Calculated properties

compound, symmetry, system, theory, remark, result
wurtzite AlN, "P63mc, hexagonal", "Ge_Al–C_N complex, charge -1, spin 1/2, about Cs symmetry, nucleus: C with 1 Ge at 1.91 Å and 3 Al at 1.93 to 1.95 Å, part of the defect, 1.91 Å from the atom with the most spin", DD-PBE0 on HSE06 geometries, this charge is never the stable one, net spin on the atom (in its Voronoi cell) 0.003 electrons
dicobalt hexacarbonyl tert-butylacetylene adsorbed on bare GaAs(110), -, "intact molecule, surface coverage 0.74 nm^-2", HSE06-D3//r2SCAN+rVV10, the same calculation in r2SCAN+rVV10 missed its lab check, adsorption energy (negative if bound) -1.03 eV
COOH adsorbed on Al-terminated Ni2Al3(10-11), -, -, rev-vdW-DF2, this method missed its lab check, "formation energy (against H2O(g), CH4(g) and H2(g)) 0.50 eV"
"Ge(100)-(2×1):H,OH with one of each on every dimer and all OH along the same edge of the row", -, "surface O atom (bonded to H and Ge, and to Al of the adsorbate; 0.1 Å below the adsorbate-free surface's top heavy atom) beside the adsorbed product of the step O-H* + AlMe2(OiPr) → O-AlMe(OiPr)* + CH4, θ = 0.78 nm⁻²", PBEsol ΔSCF on r2SCAN+rVV10 geometries, "its lab check passed, but had no case like this; the product may have lower forms", "core-level O 1s binding energy (from the vacuum level of the adsorbate-free surface, calibrated to one measured line) 537.39 eV"
Y interstitial in a-SiOCN with 11% H, -, "q = +3, E_F = E_g/2 above the VBM, average of the lowest-energy sites of all cells", r²SCAN, not checked against measurements; the glass is a bond-switching model; the glass settled further in some cells, solution energy (against bulk Y) 1.44 eV; solution energy (against a free Y atom) -2.67 eV
"zinc and tin co-doped GaN, rocksalt phase, at 12.5% and 12.5% of the cation sites, respectively", -, "fully relaxed, single Ga36Zn6Sn6N48 SQS", r2SCAN+rVV10, the same calculation in HSE06 missed its lab check, calculated band gap (counting any defect levels) 0.71 eV
Ti(CH3CH(CH3)O)4 + N2H4 → Ti(CH3CH(CH3)O)3(NH2NH) + CH3CH(CH3)OH (gas phase), -, -, r2SCAN-D4//ωB97X-D3(BJ), the same calculation in ωB97M-V missed its lab check on transition metals' reaction enthalpies, reaction enthalpy at 298 K 43.8 kJ/mol
F-43m phase of BAs with C-for-B substitution at 6.25% of the B positions (doping level 2.3×10²¹ cm⁻³), -, "host at its undoped r2SCAN lattice constants, with an ordered array of neutral impurities", r²SCAN, the same calculation in HSE06 missed its lab check, change from spin-orbit coupling in the optical effective mass (undoped host with as many electrons in rigid bands) 0.0 %